Simulation summary

ZrO2:(Gd,Nb) in the polar Pca2₁ phase, on 3.12% and 3.12% of cation sites respectively, 0 GPa, one Zr30GdNbO64 quasirandom supercell, spatially uniform +P to −P switching, tetragonal pathway
functional: r²SCAN
remark: not checked against measurements
polarisation switching barrier: 34.8 meV per formula unit
energy offset of the reversed-polarization state from the starting state, without dopant migration: -2.4 meV per formula unit
spontaneous polarization Ps (half the switched charge along c): 51.1 μC/cm²

HfO2 (Pca2₁) doped with Sn at 12.5% of the cation sublattice, zero stress, single Hf28Sn4O64 SQS cell, homogeneous polarization switching with polar and spacer layers interchanged
functional: PBEsol
remark: not checked against measurements
polarisation switching barrier: 50.3 meV per formula unit
energy offset of the reversed-polarization state from the starting state, without dopant migration: 0.8 meV per formula unit
spontaneous polarization Ps (half the switched charge along c): 50.7 μC/cm²

Hf0.5Zr0.5O2 in the polar orthorhombic Pca2_1 phase, ε = 0% (biaxial), (001) film, Hf16Zr16O64 SQS supercell, uniform P reversal, spacer and polar layers trading places
functional: HSE06 on r2SCAN+rVV10 geometries
remark: not checked against measurements
polarisation switching barrier: 61.8 meV per formula unit

polar Pca2₁ phase of Hf0.5Zr0.5O2 with 6.25 cat.% Sb and compensating vacancies on 1.56% of O sites, stress-free, single Hf15Zr15Sb2O63 special quasirandom structure, lowest-barrier path found without constraints for polarization reversal in 32 formula units
functional: r2SCAN+rVV10
remark: not checked against measurements
polarisation switching barrier: 47.3 meV per formula unit

wz-Ga0.75Sc0.25N with a cation-site Gd concentration of 8.33%, zero pressure, single Ga32Sc12Gd4N48 SQS realization, uniform (no nucleation or domain walls) switching through the layered hexagonal structure
functional: HSE06 on r2SCAN+rVV10 geometries
remark: not checked against measurements
polarisation switching barrier: 237.2 meV per formula unit

ZrO2:(In,Ta) in the polar Pca2₁ phase, on 6.25% and 6.25% of cation sites respectively, zero stress, single Zr28In2Ta2O64 SQS cell, homogeneous polarization switching with polar and spacer layers interchanged
functional: PBEsol
remark: not checked against measurements; another path to the same state is lower
polarisation switching barrier: 87.2 meV per formula unit

HfO2:(Al,Ta) in the polar Pca2₁ phase, on 3.12% and 3.12% of cation sites respectively, σ = 0, Hf30AlTaO64 SQS (one configuration), homogeneous P reversal through Pbcm, O anions traversing the metal planes
functional: HSE06 on r2SCAN+rVV10 geometries
remark: not checked against measurements
polarisation switching barrier: 193.9 meV per formula unit

polar orthorhombic (Pca21) Hf0.5Zr0.5O2 with Gd on 6.25% of the cation sites and compensating vacancies on 1.56% of the O sites, (111) film at -3% biaxial strain, one quasi-random Hf15Zr15Gd2O63 cell, uniform polarization reversal through the tetragonal structure
functional: r²SCAN
remark: not checked against measurements
polarisation switching barrier: 38.3 meV per formula unit
energy offset of the reversed-polarization state from the starting state, without dopant migration: 28.8 meV per formula unit
spontaneous polarization Ps (half the switched charge along c): 50.1 μC/cm²

polar orthorhombic (Pca21) ZrO2 with Gd on 6.25% of the cation sites and Nb on 6.25% of the cation sites, stress-free, one quasi-random Zr28Gd2Nb2O64 cell, uniform polarization reversal with oxygen crossing the cation planes, through Pbcm
functional: HSE06 on r2SCAN+rVV10 geometries
remark: not checked against measurements
polarisation switching barrier: 152.3 meV per formula unit

wurtzite AlN co-doped with Ca (16.7% of cation sites) and Si (16.7% of cation sites), stress-free, single Al32Ca8Si8N48 special quasirandom structure, lowest-barrier path found without constraints for polarization reversal in 48 formula units
functional: LDA
remark: not checked against measurements
polarisation switching barrier: 65.8 meV per formula unit

wz-ZnO with a cation-site Mg concentration of 33.3%, (0001) layer under equibiaxial strain of -2%, one Zn32Mg16O48 special quasi-random cell, domain-wall-free polarity inversion through the h-BN-like layered structure
functional: LDA
remark: not checked against measurements
polarisation switching barrier: 328.1 meV per formula unit
energy offset of the reversed-polarization state from the starting state, without dopant migration: -0.1 meV per formula unit

wurtzite AlN co-doped with Mg (25% of cation sites) and Ti (25% of cation sites), zero pressure, single Al24Mg12Ti12N48 SQS realization, uniform (no nucleation or domain walls) switching through the layered hexagonal structure
functional: LDA
remark: not checked against measurements; probably an upper bound
polarisation switching barrier: 20.1 meV per formula unit

polar Pca2₁ phase of HfO2 with 9.38 cat.% Ba and compensating vacancies on 4.69% of O sites, stress-free, single Hf29Ba3O61 special quasirandom structure, lowest-barrier path found without constraints for polarization reversal in 32 formula units
functional: LDA
remark: not checked against measurements; a more distorted form of the stress-free polar phase is lower
polarisation switching barrier: 4.3 meV per formula unit

polar Pca2₁ phase of Hf0.5Zr0.5O2 with 6.25 cat.% Ga and compensating vacancies on 1.56% of O sites, film orientation (111), biaxial strain +1%, one Hf15Zr15Ga2O63 SQS, switching path: uniform, via tetragonal
functional: r2SCAN+rVV10
remark: not checked against measurements; the tetragonal structure is distorted
polarisation switching barrier: 42.6 meV per formula unit
energy offset of the reversed-polarization state from the starting state, without dopant migration: 35.4 meV per formula unit
spontaneous polarization Ps (half the switched charge along c): 42.5 μC/cm²
out-of-plane Ps: 24.5 μC/cm²

wz-AlN with a cation-site B concentration of 4.17%, (0001) film, -1% biaxial strain, one Al46B2N48 SQS, lowest-barrier unconstrained switching path found, 48 f.u.
functional: r²SCAN
remark: not checked against measurements
polarisation switching barrier: 87.6 meV per formula unit

polar Pca2₁ phase of HfO2 with 3.12 cat.% Ba and compensating vacancies on 1.56% of O sites, ε = +3% (biaxial), (111) film, Hf31BaO63 SQS supercell, uniform P reversal, spacer and polar layers trading places
functional: HSE06 on r2SCAN+rVV10 geometries
remark: not checked against measurements; may be too low, as this method's own top may lie elsewhere
polarisation switching barrier: 21.2 meV per formula unit

wz-GaN with a cation-site In concentration of 33.3%, (0001) layer under equibiaxial strain of 0%, one Ga32In16N48 special quasi-random cell, domain-wall-free polarity inversion through the h-BN-like layered structure
functional: HSE06 on r2SCAN+rVV10 geometries
remark: not checked against measurements
polarisation switching barrier: 520.0 meV per formula unit

polar Pca2₁ phase of ZrO2 with 6.25 cat.% Y and compensating vacancies on 1.56% of O sites, (001) film, 0% biaxial strain, Zr30Y2O63 SQS cell, homogeneous polarization switching via Pbcm with O crossing the cation planes
functional: PBEsol
remark: not checked against measurements
polarisation switching barrier: 139.1 meV per formula unit
energy offset of the reversed-polarization state from the starting state, without dopant migration: 2.3 meV per formula unit
spontaneous polarization Ps (half the switched charge along c): 66.5 μC/cm²

HfO2 (Pca2₁) doped with Te at 3.12% of the cation sublattice, 0 GPa, one Hf31TeO64 quasirandom supercell, spatially uniform +P to −P switching, tetragonal pathway
functional: PBEsol
remark: not checked against measurements
polarisation switching barrier: 84.5 meV per formula unit
energy offset of the reversed-polarization state from the starting state, without dopant migration: 0.1 meV per formula unit
spontaneous polarization Ps (half the switched charge along c): 52.3 μC/cm²

polar Pca2₁ phase of Hf0.5Zr0.5O2 with 3.12 cat.% Mg and compensating vacancies on 1.56% of O sites, σ = 0, Zr16Hf15MgO63 SQS (one configuration), homogeneous P reversal through Pbcm, O anions traversing the metal planes
functional: r2SCAN+rVV10
remark: not checked against measurements
polarisation switching barrier: 143.6 meV per formula unit
energy offset of the reversed-polarization state from the starting state, without dopant migration: 0.7 meV per formula unit
spontaneous polarization Ps (half the switched charge along c): 66.3 μC/cm²

wurtzite GaN with Sc on 41.7% of the cation sites, (0001) film at +3% biaxial strain, one quasi-random Ga28Sc20N48 cell, uniform polarization reversal through the layered hexagonal structure
functional: r²SCAN
remark: not checked against measurements
polarisation switching barrier: 127.9 meV per formula unit
energy offset of the reversed-polarization state from the starting state, without dopant migration: -1.2 meV per formula unit

wz-GaN with a cation-site La concentration of 4.17%, zero pressure, single Ga46La2N48 SQS realization, uniform (no nucleation or domain walls) switching through the layered hexagonal structure
functional: r²SCAN
remark: not checked against measurements
polarisation switching barrier: 473.1 meV per formula unit
energy offset of the reversed-polarization state from the starting state, without dopant migration: 0.0 meV per formula unit
spontaneous polarization Ps (half the switched charge along c): 130.3 μC/cm²

Hf0.5Zr0.5O2:(Gd,Nb) in the polar Pca2₁ phase, on 12.5% and 12.5% of cation sites respectively, 0 GPa, one Hf12Zr12Gd4Nb4O64 quasirandom supercell, spatially uniform +P to −P switching, tetragonal pathway
functional: LDA
remark: not checked against measurements
polarisation switching barrier: 30.5 meV per formula unit
energy offset of the reversed-polarization state from the starting state, without dopant migration: -4.9 meV per formula unit
spontaneous polarization Ps (half the switched charge along c): 55.8 μC/cm²

ZrO2 (Pca2₁) doped with Si at 6.25% of the cation sublattice, σ = 0, Zr30Si2O64 SQS (one configuration), homogeneous P reversal through Pbcm, O anions traversing the metal planes
functional: r2SCAN+rVV10
remark: not checked against measurements
polarisation switching barrier: 168.3 meV per formula unit
energy offset of the reversed-polarization state from the starting state, without dopant migration: 0.1 meV per formula unit
spontaneous polarization Ps (half the switched charge along c): 79.9 μC/cm²